{"compound": "Li2TiO3", "space_group": "Imm2", "method": "r2SCAN, for one domain at 0 K", "size of the longitudinal piezoelectric coefficient d along c [pC/N]": 29.5}
{"compound": "Au₃LaPt₂", "space_group": "P6/mmm", "method": "r2SCAN meta-GGA", "density [g/cm³]": 15.51, "energy above competing phases [meV/atom]": 72, "cohesive energy [eV/atom]": 4.89, "states at Fermi level [per eV per atom]": 0.22}